compound  symmetry  case  method  remark  result  measured
Ag$_{4}$Hg$_{3}$Sn$_{2}$Se$_{9}$  P1, #1  point defect Au$_{Hg}$ (site 1 of 3), substituted fraction x = 1/6  vdW-DF-C09  doubtful: it includes the strain energy of another functional's geometry  substitution energy 1.39 eV  -
Ba$_{2}$P(1 1 0) surface  Fd-3m, #227  11.6-Å-thick slab  r²SCAN  -  mean distance to the nearest neighbour 3.062 Å; distance between the film's outermost nuclei 9.051 Å; shortest distance between two atoms 2.957 Å  -
WIr2Ga  -  (110) film, about 10 Å thick  LDA  -  density of states within about 0.2 eV of the Fermi level 0.642 states/eV per atom  -
Pt$_{5}$Ag$_{6}$  -  (100) slab, approx. thickness: 9 Å, orientation: {211} (parent cubic basis), substitution: Pd for outermost Pt  OFR2  -  calculated band gap 0.00 eV  -
La2IrAu3Ga4  P-4m2  neutral Ga vacancy (site 1 of 3), 30-atom cell  r2SCAN+rVV10  -  density of states within about 0.4 eV of the Fermi level 0.546 states/eV per atom  -
Sc6NiZn5  Cmmm  -  LDA  -  density of states within about 0.4 eV of the Fermi level 0.842 states/eV per atom  -
Mg2C  Fm-3m  (111) surface, 9.4 Å film  HSE12s  -  electron affinity 2.01 eV  -
Y$_{2}$Co$_{3}$Ge  P6$_{3}$/mmc, #194  -  HSE12s  -  density of states within about 0.4 eV of the Fermi level 0.601 states/eV per atom  -
ZrNbSi$_{4}$  F222, #22  -  LDA  -  density of states within about 0.4 eV of the Fermi level 0.260 states/eV per atom  -
GaAl2P2Sb  Cm  (010) surface, 8.0 Å film  HSE06  -  calculated band gap 1.79 eV  -
barium zinc oxide (BaZnO$_{2}$)  Cmcm, #63  neutral point defect Vac$_{Zn}$, 32-atom supercell  PBEsol  doubtful: the moment doesn't fit the electron count, so bands are partly filled on this k-mesh  net spin moment of the cell 1.356 μB; largest spin moment on one atom 0.183 μB  -
Ni$_{4}$CuSe$_{8}$(0 0 1) surface  F-43m, #216  14.8-Å-thick slab  r2SCAN+rVV10  -  surface energy 0.50 J/m2  -
In$_{4}$Ga$_{3}$N$_{7}$  R3m, #160  neutral point defect Vac$_{N}$ (site 5 of 7), 42-atom cell, μ$_{i}$ = μ$_{i}$(pure element)  r2SCAN+rVV10  -  defect formation energy 1.66 eV  -
MoRu$_{2}$Ni$_{2}$  Fmm2, #42  -  r²SCAN  -  volume 12.7 Å³/atom  -
chalcopyrite CGSe  -  -  HSE06  -  calculated widest gap near the Fermi level 1.361 eV; calculated gap between filled and empty levels 1.361 eV  band gap = 1.68 eV (bulk)
Ti5In2  C2/m  Cd substituting for In, 1 in 8  HSE06  -  density of states within about 0.4 eV of the Fermi level 0.668 states/eV per atom  -